ZrIrSn [P-62m], r²SCAN geometry by PBEsol + Boltzmann transport with a constant mean free path (remark: the same calculation in r2SCAN missed its lab check; so anisotropic that a polycrystal's value can lie far from the mean; numerically unsure, as it hardly conducts in one direction) -> nH(295 K) from the magnitude of the mean Hall coefficient 0.134 ×10²² cm⁻³
CH3N(CH3)CH2C(CH3)O* on the Ni-terminated δ-Ni2Si(100) surface (axes b < a < c) by rev-vdW-DF2 -> change in zero-point vibrational energy (ZPVE) upon adsorption 0.08 eV, net adsorbate charge (Bader partitioning of the electron density) -0.23 e, ΔΦ (after minus before adsorption) at one adsorbate per 1.05 nm² -0.98 eV, maximum harmonic vibrational wavenumber of the adsorbate 3081 cm⁻¹
Hf(OMe)4 adsorbed on Si(100)-(2×1), with one OH and one H on each dimer, and every OH on the same side of the row, coverage 0.85 × 10¹⁴ cm⁻², molecular state by RPBE-D3//r2SCAN+rVV10 (remark: not checked against measurements; counts from the monomer, though the vapour can be largely dimers) -> adsorption energy, negative when adsorption is favourable -1.05 eV
vacant O site near the boundary between a nitrided SiO2 film and the polar faces of the 4H polytype of SiC, in a-SiO2 at a distance of 3.0 Å from interface 1, where the 4H-SiC (0001) Si face meets nitrided SiO2, position coordinated to 2 Si by DFT-HSE06 (remark: one site in one model; a metastable level; this method missed its lab check; includes rebonding) -> ΔQ between the relaxed geometries of charge states +1 and 0 9.0 amu^½ Å